First-principles data

r²SCAN predicts that VTa4NbC6 (P3m1) has an energy of formation of -0.69 eV per atom.
r2SCAN+rVV10 predicts that MgHg7SSe7 (P3m1) has an energy of formation of -0.37 eV per atom.
GGA-PBEsol predicts that Cd2Zn2S3Te (P3m1) has an energy of formation of -0.56 eV per atom.
HSE predicts that Zr6AuGa (Pm-3) (remark: doubtful: it includes the strain energy of another functional's geometry) has an energy of formation of -0.34 eV per atom.
r2SCAN+D3(BJ)-ATM predicts that HfZrTi2N4 (Pmmm) (remark: doubtful: it includes the strain energy of another functional's geometry) has an energy of formation of -1.94 eV per atom.
GGA-PBEsol predicts that Pb2SnSeS2 (C2/c) has an energy of formation of -0.51 eV per atom.
GGA-PBEsol predicts that TiCoCuIn (F-43m) has an energy of formation of -0.18 eV per atom.
DFT-LDA predicts that Al4BP5 (I-4m2) (remark: doubtful: it includes the strain energy of another functional's geometry) has an energy of formation of -0.41 eV per atom.
DFT-LDA gives Zr4Ge2CN (P-3m1) an energy of formation of -1.20 eV per atom.
r2SCAN+D3(BJ) predicts that Nb2W2O11 (R-3m) has an energy of formation of -2.52 eV per atom.
HSE predicts that NaLaS2 (sodium lanthanum sulfide) (R-3m) has an energy of formation of -2.05 eV per atom.
BEEF-vdW predicts that SrCaCu2 (Amm2) has an energy of formation of -0.15 eV per atom.
DFT-LDA gives BaSrHgSb2 (Cmc21) (remark: doubtful: it includes the strain energy of another functional's geometry) an energy of formation of -0.88 eV per atom.
RPA@r2SCAN predicts that KNa2H3 (Immm) has an energy of formation of -0.29 eV per atom.
vdW-DF-C09 gives KMg4Sb3 (R-3m) an energy of formation of -0.48 eV per atom.
PET-OMAD-S (machine-learned potential) predicts that Pb4SnSe3Te2 (R3m) has an energy of formation of -0.44 eV per atom.